Calculated properties

We ran MS2 on the Na-Ba-Bi compound NaBaBi (No. 216) and found that its enthalpy of formation is -0.7 eV atom⁻¹. When RbSr2O6At (R-3) is calculated with r2SCAN+D3(BJ)-ATM, the enthalpy of formation is -1.8 eV atom⁻¹. When TaPd (Pmma) is calculated with PBEsol, the enthalpy of formation is -0.3 eV atom⁻¹. We ran HSE06 on the zirconium indium sulfide Zr$_2$InS$_4$ (No. 10) and found that its enthalpy of formation is -1.5 eV atom⁻¹. When Au2In2S3Se (C2) is calculated with r2SCAN+SOC, the enthalpy of formation is -0.4 eV atom⁻¹. Experiment gives CaMnSi2O6 (clinopyroxene, C2/c) a formation enthalpy of -2947.2 kJ/mol (298 K). We ran r2SCAN+rVV10 on CaMnSi2O6 (R-3) and found that its enthalpy of formation is -2.7 eV atom⁻¹. We ran MACE-MPA-0 (machine-learned potential) on the Sc-Pt-Rh-In compound ScPtRhIn (No. 216) and found that its enthalpy of formation is -0.9 eV atom⁻¹. When Hf3VAl2C2 (P3m1) is calculated with PBEsol, the enthalpy of formation is -0.6 eV atom⁻¹.